r²SCAN with HSE06 band edges predicts that a native Si interstitial in chalcopyrite ZnSiAs2 (space group I-42d, no. 122) (growth conditions giving the lowest defect formation energy) has a formation energy with Fermi level in mid gap of 3.98 eV. r²SCAN with HSE06 band edges predicts that K replacing Rb in RbIO4 (space group I41/a, no. 88) (μ_i fixed by the host's decomposition phases) (remark: further charges may be stable) has a formation energy with Fermi level in mid gap of -0.07 eV. r²SCAN+rVV10 with HSE06 band edges predicts that a Cd-on-Hg antisite defect in HgCdS2 (space group Pmn21, no. 31) (growth conditions giving the lowest defect formation energy) has a formation energy with Fermi level in mid gap of -0.09 eV. r²SCAN with HSE06 band edges gives a H interstitial in ZrCuSiAs-type LaZnAsO (growth conditions giving the lowest defect formation energy) a formation energy with Fermi level in mid gap of 1.86 eV.